Computed values

Task: estimate the r²SCAN result for a Sn-for-In substitution (next to 3 P and 1 Sb) in GaIn$_2$P$_2$Sb (space group Cm) (1 in 12) (remark: doubtful).
Answer: substitutional energy 1.28 eV

Task: estimate the PBEsol result for P substituting for C (site 4 of 5) in Nb4W2C5 (space group C2) (1 in 15).
Answer: substitutional energy 1.61 eV

Q: What does HSE06 give for an O-for-C substitution (site 1 of 2) in GeSi$_{11}$C$_2$ (space group R3m) (1 in 6) (remark: doubtful: this method may have relaxed the cell to another structure than the given one)?
A: The substitutional energy is -4.12 eV.

Task: estimate the vdW-DF3-opt1 result for In substituting for Mg in MgScPt (space group P31m) (1 in 9) (remark: doubtful: it includes the strain energy of another functional's geometry).
Answer: substitutional energy -0.09 eV

Q: What does r²SCAN+rVV10 give for a N-for-O substitution in LiNbO3-type TiNiO$_3$ (1 in 24) (remark: not the ground state; doubtful: it includes the strain energy of another functional's geometry)?
A: The substitutional energy is 4.21 eV.

Q: What does MACE-MPA-0 (machine-learned potential) give for a Si-for-As substitution (site 4 of 4) in Al$_2$PAs (space group P1) (1 in 8)?
A: The substitutional energy is 1.79 eV.

Q: What does r²SCAN give for a Fe-for-Cr substitution (14-fold site) in Cr$_3$MoV$_4$ (space group Pmmm) (1 in 12)?
A: The substitutional energy is -0.39 eV.

Task: estimate the r²SCAN+rVV10 result for Pd substituting for Ir (14-fold site) in Zr3Ir4 (space group R-3) (1 in 16) (remark: doubtful: it includes the strain energy of another functional's geometry).
Answer: substitutional energy -0.32 eV

Task: estimate the SevenNet-0 (machine-learned potential) result for a P-for-O substitution (next to 1 Ge and 1 Hf) in HfSr$_3$Ge$_2$O$_9$ (space group P-3m1) (1 in 27).
Answer: substitutional energy 6.51 eV

Q: What does r²SCAN-L give for a Bi-for-Te substitution (site 3 of 3) in 1T'-TaTe$_2$ (space group C2/m) (1 in 18) (remark: doubtful: it includes the strain energy of another functional's geometry)?
A: The substitutional energy is 1.34 eV.

Q: What does r²SCAN give for a Mo-for-Fe substitution in FeNb$_3$Zr$_2$ (space group R-3m) (1 in 4)?
A: The substitutional energy is -0.38 eV.

Q: What does r²SCAN+rVV10 give for Co substituting for Al (6-fold site) in Nb6Al7 (space group R-3m) (1 in 28)?
A: The substitutional energy is -0.64 eV.

Task: estimate the WC result for a Pt-for-Nb substitution in NbAlSr$_2$O$_6$ (space group Fm-3m) (1 in 4) (remark: doubtful: it includes the strain energy of another functional's geometry).
Answer: substitutional energy 9.32 eV

Q: What does PET-OMat-S (machine-learned potential) give for an Al-for-Si substitution in PtRuCaSi$_2$ (space group I-4m2) (1 in 10)?
A: The substitutional energy is 0.41 eV.

Q: What does PBEsol give for a vanadium-for-Si substitution in eulytite (Bi$_4$Si$_3$O$_{12}$) (1 in 6)?
A: The substitutional energy is 1.88 eV.

Task: estimate the HSE06 result for a Cd-for-Au substitution (6-fold site) in Au$_3$Sb$_2$ (space group P2$_1$/c) (1 in 18).
Answer: substitutional energy 0.06 eV

Task: estimate the PBEsol result for Ge substituting for Al (site 3 of 4) in TiCo2Ni3Al4 (space group P4mm) (1 in 16).
Answer: substitutional energy 0.80 eV

Task: estimate the r²SCAN result for a Ti-for-Y substitution in InPdPtY (space group P6$_3$mc) (1 in 8).
Answer: substitutional energy 1.81 eV

Q: What does r²SCAN give for a Cl-for-F substitution in MnCaCs$_2$F$_6$ (space group Fm-3m) (1 in 18)?
A: The substitutional energy is 2.53 eV.

Task: estimate the MS0 result for a Ga-for-Au substitution in Au$_2$YMg$_2$ (space group I4/mmm) (1 in 10) (remark: doubtful: it includes the strain energy of another functional's geometry).
Answer: substitutional energy 0.79 eV

Task: estimate the optB88-vdW result for a Co-for-Zn substitution (site 2 of 3) in Zn$_2$SiO$_4$-V (space group Imma) (1 in 8).
Answer: substitutional energy 1.96 eV

Task: estimate the HSE06 result for a Cd-for-Sn substitution in SnSb$_2$Te$_4$ (space group R-3m) (1 in 4) (remark: doubtful: it includes the strain energy of another functional's geometry).
Answer: substitutional energy -0.20 eV

Task: estimate the PBEsol result for a Sb-for-Se substitution (next to 2 Cd and 2 Hg) in HgCd$_2$Se$_2$Te (space group Cm) (1 in 12).
Answer: substitutional energy 1.59 eV

Q: What does AM05 give for a Pb-for-Ba substitution in rhombohedral BaCN$_2$ (1 in 12) (remark: doubtful: it includes the strain energy of another functional's geometry)?
A: The substitutional energy is 3.74 eV.

Task: estimate the PET-OMat-S (machine-learned potential) result for P substituting for Sn in kesterite Cu2ZnSnSe4 (space group I-4) (1 in 4).
Answer: substitutional energy 1.64 eV

Task: estimate the LDA result for V substituting for Ge in GeAs2Te4 (space group R-3m) (1 in 4) (remark: doubtful: it includes the strain energy of another functional's geometry).
Answer: substitutional energy 0.51 eV

Task: estimate the HSE06 result for an In-for-W substitution in WB (space group C2/c) (1 in 14).
Answer: substitutional energy 4.12 eV

Q: What does PET-MAD-S 1.6 (machine-learned potential) give for a Sb-for-Sn substitution (site 3 of 3) in SnSi$_3$ (space group Pm) (1 in 6)?
A: The substitutional energy is 0.01 eV.

Task: estimate the PET-MAD-S 1.6 (machine-learned potential) result for P substituting for N (next to 3 In, 2 Sc and 1 Y) in Y2ScInN4 (space group Pmm2) (1 in 16).
Answer: substitutional energy 1.82 eV

Task: estimate the PET-OMat-S (machine-learned potential) result for an In-for-Al substitution (site 1 of 2) in Zr$_2$Al$_4$C$_5$ (space group C2/m) (1 in 12).
Answer: substitutional energy 3.05 eV

Task: estimate the HSE06 result for Cl substituting for O (next to 2 Al and 1 As) in AlAsO4 (space group Cmmm) (1 in 32) (remark: doubtful: it includes the strain energy of another functional's geometry).
Answer: substitutional energy 6.52 eV

Task: estimate the HSE06 result for a P-for-S substitution in TiCu$_2$AgS$_4$ (space group I-42m) (1 in 16).
Answer: substitutional energy 0.57 eV